Relaxed structures from a DFT study of Ca on Al's site at the threading screw (c-type) dislocation in AlN (P63mc)

They can include metastable forms and reference structures, such as a clean host or a free molecule. Learned potentials proposed many of the starting structures, and made any amorphous part.

The defect in the dipole's cell (Al335CaN336, net moment 1 μB), relaxed in r2SCAN:
672
Lattice="17.0646 -18.8737 2.4891 20.2065 18.8737 -2.4891 0 0 9.9566" pbc="T T T"
N 26.649 11.682 -1.409
N 15.876 14.321 -1.362
N 17.39 11.669 -1.343
N 20.469 11.69 -1.205
N 23.56 11.692 -1.23
N 18.926 14.401 -1.092
Al 14.233 9.896 -1.04
N 22.019 14.401 -1.038
Al 26.673 9.881 -0.865
Al 15.801 7.228 -0.835
Al 17.356 9.883 -0.775
Al 15.808 12.541 -0.841
N 20.465 17.104 -0.772
Al 18.901 7.191 -0.654
Al 25.113 7.192 -0.744
Al 20.457 9.885 -0.656
Al 23.564 9.887 -0.687
Al 25.125 12.577 -0.667
Al 17.344 4.508 -0.565
Al 22.008 7.189 -0.624
Al 18.907 12.577 -0.624
Al 22.015 12.581 -0.568
Al 20.449 4.497 -0.475
Al 23.565 4.491 -0.528
Al 17.348 15.244 -0.498
Al 20.465 15.27 -0.373
Al 22.002 1.806 -0.236
N 34.398 1.805 -0.181
N 4.918 4.506 -0.101
Al 1.817 0.882 0.113
Al 4.908 0.883 0.102
N 31.276 1.84 0.137
N 7.982 4.617 0.095
Al 26.514 -0.954 0.233
Al 14.106 -0.918 0.195
Al 35.986 0.875 0.185
N 9.338 2.08 0.176
Al 7.948 0.928 0.255
Al 32.83 0.858 0.33
N 32.856 4.523 0.262
N 9.597 7.207 0.392
Al 15.761 -3.577 0.492
Al 25.059 -3.607 0.489
Al 6.46 3.598 0.485
N 11.151 9.887 0.524
N 11.066 -4.502 0.606
N 29.773 -4.514 0.612
N 11.16 4.51 0.582
Al 29.592 -1.53 0.685
Al 11.067 1.506 0.673
N 29.73 4.505 0.71
N 12.711 7.21 0.747
Al 12.662 -3.525 0.827
Al 7.98 6.352 0.803
Al 26.589 -6.361 0.861
Al 28.049 -3.805 0.879
Al 9.452 3.778 0.881
N 28.194 7.19 0.894
N 14.263 9.903 0.861
N 12.873 1.968 1.033
Al 31.336 3.545 0.955
N 26.638 9.875 1.034
N 7.984 -4.486 1.064
N 26.613 4.501 1.129
N 14.281 4.56 1.088
N 15.818 7.216 1.066
N 17.371 9.897 1.124
N 15.833 12.587 1.053
Al 11.133 -6.284 1.187
Al 29.733 -6.301 1.239
N 31.425 -1.955 1.158
N 9.568 -1.734 1.231
N 28.166 1.804 1.232
Al 11.12 6.311 1.157
N 18.903 7.183 1.246
N 25.082 7.19 1.153
N 20.456 9.895 1.245
N 23.546 9.895 1.213
N 25.098 12.594 1.235
Al 9.576 -8.989 1.332
N 17.343 4.477 1.335
Al 29.788 6.287 1.303
N 21.995 7.184 1.277
Al 12.675 9.006 1.3
N 18.918 12.609 1.275
N 22.007 12.601 1.332
N 4.911 -4.477 1.356
N 20.439 4.474 1.427
N 23.537 4.476 1.375
Al 14.228 11.699 1.444
N 17.362 15.327 1.396
Al 9.569 -3.616 1.518
N 6.438 -1.775 1.537
Al 28.225 8.981 1.478
N 20.464 15.303 1.525
Al 8.021 -6.3 1.56
Al 31.332 -3.722 1.601
N 15.763 1.752 1.572
N 25.054 1.777 1.553
Al 28.202 3.646 1.581
Al 12.704 3.689 1.552
Al 26.659 6.305 1.646
Al 14.237 6.351 1.564
Al 15.789 9.013 1.608
N 3.362 -1.772 1.684
N 34.41 -1.768 1.675
N 18.869 1.772 1.66
N 21.971 1.772 1.665
Al 25.107 8.984 1.723
Al 26.658 11.65 1.674
Al 17.348 11.687 1.738
Al 15.746 14.393 1.713
Al 17.333 6.301 1.804
Al 18.897 8.988 1.793
Al 22.003 8.988 1.834
Al 23.561 11.681 1.848
Al 6.476 -3.61 1.926
Al 15.769 3.611 1.906
Al 20.444 6.292 1.906
Al 23.552 6.292 1.858
Al 20.453 11.686 1.872
N 17.286 -0.928 1.983
N 20.395 -0.923 1.966
N 23.469 -0.932 1.987
N 1.807 0.922 2.013
N 4.909 0.93 2.007
Al 25.1 3.606 1.954
Al 18.891 14.383 1.984
Al 22.012 14.375 2.039
Al 3.368 -3.603 2.088
N 14.083 -0.974 2.114
N 26.443 -0.945 2.084
Al 29.379 0.842 2.129
N 7.953 0.943 2.12
N 35.96 0.922 2.079
Al 18.878 3.603 2.066
Al 21.989 3.6 2.08
Al 7.89 -0.884 2.231
Al 10.673 -0.707 2.208
Al 26.524 0.876 2.225
Al 14.131 0.951 2.183
N 18.858 -3.611 2.251
N 21.966 -3.617 2.26
Al 32.752 -1.066 2.288
Al 4.904 -0.911 2.349
N 29.308 -0.873 2.29
Al 17.307 0.913 2.328
Al 23.512 0.906 2.336
N 32.767 0.883 2.306
Al 20.472 17.065 2.301
N 18.873 -14.377 2.35
N 20.42 -6.299 2.431
N 15.744 -3.616 2.387
N 25.071 -3.633 2.396
Al 1.813 -0.912 2.397
Al 35.971 -0.92 2.412
Al 20.417 0.91 2.356
N 10.981 1.009 2.439
N 6.477 3.623 2.391
N 15.755 -14.375 2.461
N 17.318 -11.688 2.53
N 20.426 -11.681 2.49
N 18.871 -8.991 2.522
N 21.975 -8.983 2.547
N 17.313 -6.299 2.491
N 23.532 -6.312 2.517
N 23.521 -11.648 2.602
N 15.768 -8.999 2.642
N 14.209 -11.671 2.717
N 25.094 -9.001 2.721
N 14.206 -6.338 2.696
N 12.634 -3.68 2.732
N 28.154 -3.7 2.734
Al 15.73 -1.765 2.723
Al 18.849 -1.781 2.655
Al 21.938 -1.787 2.664
Al 3.362 1.781 2.691
N 9.556 3.703 2.74
N 8.026 6.331 2.703
N 26.634 -6.338 2.76
Al 24.977 -1.799 2.772
Al 6.442 1.788 2.782
Al 17.329 -15.296 2.905
Al 20.429 -15.296 2.869
N 12.646 -8.991 2.9
Al 20.413 -4.482 2.902
Al 34.414 1.749 2.859
N 31.303 3.655 2.859
Al 18.88 -12.597 3.047
N 11.086 -11.676 3.02
Al 17.319 -4.478 2.963
Al 23.51 -4.495 2.976
Al 27.94 -1.841 2.952
Al 9.496 1.859 3.047
Al 4.912 4.486 2.975
Al 14.226 -15.298 3.093
Al 21.972 -12.587 3.084
Al 20.425 -9.889 3.109
Al 18.875 -7.185 3.069
Al 21.966 -7.182 3.088
N 11.086 -6.303 3.088
N 29.763 -6.302 3.139
N 11.161 6.287 3.058
Al 15.78 -12.595 3.16
Al 17.334 -9.898 3.154
Al 23.511 -9.872 3.216
N 9.538 -8.991 3.23
Al 15.789 -7.203 3.199
Al 14.238 -4.537 3.178
Al 26.59 -4.53 3.245
Al 7.98 4.529 3.227
N 29.743 6.29 3.206
N 12.713 8.986 3.201
Al 14.234 -9.886 3.342
Al 25.06 -7.203 3.259
Al 12.722 -1.957 3.318
Al 32.904 4.528 3.3
N 14.269 11.699 3.344
Al 12.683 -12.576 3.413
N 9.427 -3.724 3.387
N 31.329 -3.663 3.43
N 12.671 3.532 3.45
N 28.196 8.984 3.378
Al 26.631 -9.875 3.461
Al 12.681 -7.2 3.487
N 7.961 -6.33 3.461
Al 31.397 1.933 3.465
N 28.096 3.692 3.465
N 14.251 6.281 3.459
N 26.616 6.32 3.547
Al 9.568 7.202 3.463
N 15.81 8.989 3.506
Al 11.127 -9.893 3.64
Al 28.177 -7.191 3.559
N 25.087 8.99 3.623
Al 11.128 9.905 3.604
N 17.375 11.689 3.634
N 26.641 11.667 3.575
N 15.85 14.413 3.612
Al 11.102 -4.514 3.672
Al 29.729 -4.507 3.708
Al 11.077 4.508 3.68
N 17.348 6.275 3.703
N 18.91 8.979 3.692
N 22.002 8.983 3.735
N 23.557 11.696 3.749
Al 9.57 -7.209 3.847
N 6.435 -3.576 3.835
N 10.963 -1.365 3.803
N 15.785 3.568 3.797
Al 29.758 4.5 3.778
N 20.446 6.275 3.806
N 23.538 6.276 3.76
Al 12.666 7.204 3.836
N 20.465 11.691 3.773
N 29.654 1.281 3.865
N 25.074 3.573 3.863
Al 14.228 9.906 3.937
N 18.93 14.4 3.885
N 22.024 14.402 3.94
N 3.349 -3.573 3.988
N 18.883 3.576 3.964
N 21.98 3.573 3.979
Al 28.22 7.197 3.963
N 7.909 -0.865 4.077
N 14.122 0.869 4.096
N 26.546 0.854 4.084
Al 14.198 4.496 4.142
Al 15.777 7.202 4.142
Al 26.666 9.873 4.117
Al 15.795 12.595 4.108
Al 7.973 -4.595 4.181
Al 9.29 -2.054 4.209
Ca 30.512 -1.474 4.242
N 4.891 -0.876 4.248
N 17.302 0.879 4.221
N 23.508 0.874 4.237
Al 26.618 4.57 4.236
Al 25.094 7.211 4.236
Al 17.342 9.89 4.197
N 20.499 17.105 4.203
N 1.813 -0.878 4.295
N 35.995 -0.865 4.302
N 32.891 -0.713 4.256
N 20.417 0.881 4.255
Al 12.455 1.771 4.251
Al 27.959 1.995 4.251
Al 18.886 7.191 4.321
Al 20.45 9.886 4.322
Al 23.556 9.893 4.292
Al 25.124 12.579 4.312
Al 4.909 -4.505 4.435
Al 17.312 4.499 4.41
Al 21.996 7.192 4.355
Al 18.905 12.58 4.353
Al 22.014 12.583 4.411
Al 20.431 4.498 4.503
Al 23.539 4.498 4.453
Al 17.369 15.271 4.465
N 15.797 -1.823 4.618
N 18.879 -1.811 4.554
N 21.982 -1.814 4.565
N 3.389 1.81 4.591
Al 15.703 1.808 4.592
Al 20.474 15.272 4.601
Al 6.442 -1.809 4.676
N 25.097 -1.819 4.675
Al 34.421 -1.786 4.707
N 6.524 1.81 4.683
Al 18.856 1.81 4.73
Al 21.97 1.807 4.746
Al 25.065 1.799 4.672
N 17.318 -15.266 4.804
N 20.431 -15.264 4.77
N 20.429 -4.502 4.802
N 28.219 -1.875 4.83
Al 3.362 -1.81 4.768
N 34.464 1.845 4.755
N 18.878 -12.581 4.946
N 17.323 -4.508 4.862
N 23.547 -4.51 4.879
N 9.704 1.86 4.904
N 4.943 4.498 4.877
N 14.199 -15.277 4.987
N 21.987 -12.571 4.984
N 20.432 -9.886 5.01
N 18.878 -7.197 4.969
N 21.987 -7.191 4.989
Al 20.428 -0.883 5.046
N 15.763 -12.582 5.059
N 17.327 -9.899 5.054
N 23.54 -9.876 5.115
N 15.785 -7.229 5.097
N 14.263 -4.616 5.073
N 26.669 -4.526 5.136
Al 17.339 -0.879 5.056
Al 23.53 -0.883 5.08
Al 1.835 0.884 5.091
Al 4.945 0.881 5.09
N 8.06 4.518 5.117
Al 17.324 -17.096 5.213
N 14.212 -9.881 5.24
N 25.103 -7.205 5.156
N 12.911 -2.076 5.151
Al 14.301 -0.922 5.222
Al 26.7 -0.931 5.176
Al 8.136 0.924 5.184
Al 36.016 0.889 5.154
N 32.917 4.612 5.198
N 12.657 -12.547 5.304
Al 18.881 -3.578 5.33
Al 21.981 -3.583 5.337
N 31.55 2.07 5.302
Al 18.881 -14.396 5.428
N 26.671 -9.88 5.36
N 12.65 -7.208 5.389
Al 32.976 0.956 5.407
N 9.611 7.197 5.361
Al 15.779 -14.4 5.535
N 11.094 -9.892 5.541
N 28.241 -7.184 5.459
Al 20.429 -6.278 5.51
Al 15.787 -3.593 5.453
Al 25.085 -3.591 5.481
Al 6.484 3.581 5.479
N 11.157 9.886 5.502
Al 17.336 -11.698 5.607
Al 20.428 -11.688 5.568
Al 18.883 -8.987 5.6
Al 21.975 -8.977 5.628
Al 17.337 -6.286 5.566
Al 23.531 -6.283 5.6
N 11.089 -4.506 5.571
N 29.828 -4.436 5.622
N 11.18 4.507 5.573
Al 23.515 -11.669 5.69
Al 15.798 -9.002 5.722
N 9.541 -7.204 5.748
Al 11.185 -1.494 5.653
N 29.74 4.495 5.684
N 12.707 7.197 5.733
Al 14.241 -11.675 5.79
Al 25.08 -8.986 5.8
Al 14.267 -6.348 5.79
Al 26.635 -6.294 5.833
Al 28.181 -3.524 5.8
Al 29.823 1.523 5.788
Al 9.584 3.534 5.802
Al 8.021 6.298 5.774
N 14.264 9.89 5.836
Al 12.798 -3.771 5.861
N 28.19 7.203 5.864
Al 12.681 -8.996 5.978
N 9.379 -1.962 6.02
Al 31.453 3.776 6
N 14.268 4.492 6.024
N 15.811 7.194 6.038
N 26.648 9.898 6.016
N 15.855 12.543 6.007
Al 11.129 -11.683 6.105
N 7.972 -4.553 6.085
N 28.015 1.944 6.076
N 26.606 4.547 6.14
Al 11.118 6.292 6.147
N 25.081 7.208 6.136
N 17.374 9.876 6.096
Al 11.132 -6.303 6.153
Al 29.748 -6.24 6.221
N 12.682 1.742 6.193
N 18.905 7.178 6.222
N 20.46 9.891 6.223
N 23.549 9.902 6.192
N 25.111 12.606 6.211
Al 9.577 -8.995 6.308
N 4.911 -4.472 6.335
N 17.343 4.48 6.313
Al 29.78 6.303 6.272
N 21.998 7.183 6.256
Al 12.677 8.996 6.278
N 18.927 12.595 6.255
N 22.016 12.602 6.31
N 20.444 4.473 6.404
N 23.541 4.471 6.354
Al 14.241 11.681 6.415
N 17.404 15.302 6.37
Al 9.549 -3.68 6.543
Al 31.366 -3.523 6.549
N 31.512 -1.602 6.466
N 15.812 1.78 6.496
Al 12.682 3.624 6.481
Al 14.231 6.307 6.518
Al 28.231 8.994 6.457
N 20.484 15.301 6.5
Al 8.015 -6.342 6.563
N 34.509 -1.757 6.605
N 6.49 -1.747 6.571
N 25.102 1.744 6.573
N 18.889 1.773 6.631
N 21.992 1.767 6.647
Al 28.177 3.676 6.61
Al 26.656 6.336 6.642
Al 15.788 8.995 6.579
N 3.385 -1.768 6.669
Al 25.112 9.001 6.705
Al 17.366 11.655 6.714
Al 26.682 11.684 6.652
Al 15.861 14.28 6.708
Al 17.335 6.299 6.781
Al 23.556 6.292 6.837
Al 18.903 8.98 6.77
Al 22.009 8.987 6.812
Al 23.572 11.688 6.826
Al 6.484 -3.605 6.905
N 20.435 -0.923 6.946
Al 15.776 3.615 6.883
Al 25.108 3.598 6.932
Al 20.447 6.29 6.884
Al 20.465 11.68 6.851
N 17.336 -0.927 6.961
N 23.55 -0.933 6.973
N 1.835 0.925 6.992
N 4.954 0.931 6.985
Al 18.885 3.604 7.04
Al 18.925 14.367 6.963
Al 22.031 14.375 7.017
N 17.343 -17.058 7.112
Al 3.375 -3.6 7.07
N 26.755 -0.987 7.098
N 14.296 -0.936 7.087
N 36.005 0.935 7.059
N 8.16 0.978 7.105
Al 21.996 3.597 7.06
N 18.878 -3.611 7.23
N 21.988 -3.617 7.236
Al 8.123 -0.945 7.176
Al 11.571 0.727 7.175
Al 14.358 0.892 7.194
Al 26.711 0.918 7.187
N 18.889 -14.375 7.328
Al 4.946 -0.909 7.331
Al 17.346 0.915 7.301
Al 20.438 0.91 7.334
Al 23.549 0.905 7.323
N 32.955 0.967 7.271
Al 20.498 17.059 7.286
N 15.78 -14.359 7.435
N 20.431 -6.3 7.409
N 15.769 -3.618 7.359
N 25.105 -3.631 7.375
N 11.273 -0.99 7.411
Al 1.841 -0.91 7.377
Al 33.068 -0.876 7.352
Al 36.035 -0.909 7.392
Al 30.39 -0.569 7.415
N 6.498 3.618 7.375
N 17.33 -11.682 7.507
N 20.439 -11.684 7.469
N 18.879 -8.991 7.5
N 21.987 -8.99 7.527
N 17.324 -6.301 7.467
N 23.544 -6.307 7.499
N 23.547 -11.678 7.585
N 15.777 -8.989 7.621
Al 18.883 -1.781 7.636
Al 21.984 -1.787 7.639
N 29.893 1.114 7.615
N 14.23 -11.642 7.689
N 25.102 -9.006 7.696
N 14.223 -6.324 7.69
N 26.655 -6.343 7.722
N 12.693 -3.693 7.72
N 28.226 -3.684 7.709
Al 15.805 -1.782 7.744
Al 25.105 -1.784 7.709
Al 3.391 1.783 7.666
Al 6.514 1.77 7.717
N 9.612 3.684 7.707
N 8.038 6.338 7.665
Al 20.445 -15.296 7.847
Al 17.344 -15.29 7.883
N 12.649 -8.982 7.878
Al 17.335 -4.483 7.938
Al 20.43 -4.481 7.88
Al 34.487 1.803 7.874
N 31.355 3.724 7.868
Al 18.889 -12.596 8.025
N 11.093 -11.666 8.007
Al 18.883 -7.185 8.047
Al 23.53 -4.485 7.959
Al 12.752 -1.847 8.018
Al 4.924 4.479 7.956
N 11.165 6.306 8.049
Al 14.253 -15.264 8.058
Al 15.793 -12.581 8.134
Al 21.985 -12.595 8.065
Al 17.341 -9.893 8.133
Al 20.432 -9.891 8.088
Al 21.977 -7.184 8.066
N 11.091 -6.277 8.054
N 29.786 -6.297 8.12
Al 23.525 -9.889 8.192
N 9.542 -8.972 8.209
Al 15.8 -7.196 8.186
Al 25.074 -7.204 8.228
Al 14.268 -4.52 8.205
Al 26.622 -4.536 8.179
Al 31.429 1.906 8.22
Al 8.008 4.54 8.156
N 29.743 6.292 8.171
N 12.715 8.99 8.178
Al 14.244 -9.867 8.322
Al 28.147 -1.956 8.275
Al 9.523 1.964 8.299
Al 32.94 4.545 8.332
N 14.273 11.68 8.318
Al 12.717 -12.522 8.395
Al 26.637 -9.885 8.435
N 31.461 -3.716 8.432
N 9.581 -3.52 8.441
N 12.823 3.729 8.351
N 14.292 6.334 8.419
Al 9.568 7.201 8.446
N 28.199 8.981 8.356
Al 12.684 -7.189 8.46
Al 28.19 -7.19 8.533
N 8.002 -6.272 8.458
N 28.211 3.555 8.505
N 26.647 6.282 8.537
N 15.824 8.999 8.481
Al 11.128 -9.879 8.621
Al 11.148 4.519 8.639
N 25.098 8.982 8.602
Al 11.121 9.886 8.581
Al 11.175 -4.495 8.669
Al 29.778 -4.506 8.673
N 17.363 6.282 8.684
N 23.55 6.27 8.736
N 18.92 8.975 8.672
N 22.009 8.98 8.713
Al 9.588 -7.189 8.838
N 6.467 -3.561 8.795
N 11.283 1.377 8.776
N 15.817 3.58 8.793
N 25.099 3.562 8.825
Al 29.81 4.514 8.775
N 20.457 6.273 8.784
Al 12.682 7.214 8.803
N 29.896 -1.388 8.851
N 18.904 3.576 8.94
N 3.371 -3.572 8.968
N 14.338 0.872 9.041
N 21.999 3.572 8.958
Al 28.231 7.193 8.951
Al 8.056 -4.486 9.138
N 8.132 -0.863 9.091
N 26.721 0.854 9.098
Al 14.28 4.601 9.14
Al 9.803 -1.761 9.248
N 4.949 -0.875 9.224
N 32.996 -0.875 9.208
N 17.359 0.88 9.201
N 20.444 0.88 9.233
N 23.554 0.874 9.216
Al 12.958 2.062 9.177
Al 26.675 4.497 9.2
Al 31.589 -2.061 9.287
N 1.836 -0.88 9.275
N 36.02 -0.88 9.293
Al 28.354 1.787 9.25
Al 4.942 -4.493 9.411
N 18.848 -1.809 9.536
N 21.949 -1.818 9.534
Al 6.551 -1.801 9.59
N 15.715 -1.807 9.646
N 25.014 -1.842 9.594
N 3.361 1.811 9.565
N 6.447 1.826 9.612
Al 15.81 1.814 9.633
Al 25.148 1.798 9.609
N 20.445 -15.263 9.746
Al 3.399 -1.808 9.739
Al 34.481 -1.83 9.733
Al 18.894 1.812 9.716
N 17.334 -15.259 9.783
N 17.297 -4.499 9.84
N 20.413 -4.501 9.78
N 18.881 -12.576 9.925
N 18.866 -7.192 9.948
N 23.52 -4.518 9.857
N 12.532 -1.853 9.876
N 14.228 -15.242 9.964
N 15.771 -12.566 10.036
N 21.99 -12.578 9.964
N 17.321 -9.886 10.033
N 20.428 -9.886 9.988
N 21.974 -7.195 9.965
Al 17.298 -0.877 10.045
Al 20.406 -0.884 10.023
Al 23.489 -0.89 10.041
N 23.531 -9.886 10.089
N 15.76 -7.196 10.082
N 25.072 -7.241 10.127
N 26.576 -4.644 10.072
N 14.182 -4.514 10.096
N 27.882 -2.125 10.093
Al 17.354 -17.087 10.194
N 14.21 -9.869 10.22
N 12.673 -12.537 10.294
N 26.664 -9.888 10.337
Al 18.863 -3.577 10.308
Al 21.963 -3.583 10.315
Al 18.892 -14.392 10.406
N 12.635 -7.196 10.358
N 28.218 -7.211 10.437
Al 15.799 -14.379 10.515
Al 20.431 -11.689 10.546
N 11.094 -9.884 10.518
Al 17.326 -6.276 10.549
Al 20.42 -6.278 10.487
Al 17.34 -11.687 10.587
Al 18.88 -8.982 10.579
Al 21.97 -8.98 10.603
Al 23.517 -6.293 10.572
Al 23.518 -11.675 10.659
Al 15.789 -8.981 10.702
N 9.544 -7.194 10.735
Al 14.251 -11.662 10.777
Al 25.066 -9.007 10.777
Al 14.226 -6.291 10.761
Al 12.679 -8.982 10.956
Al 11.131 -11.676 11.078
N 17.317 -17.064 12.094
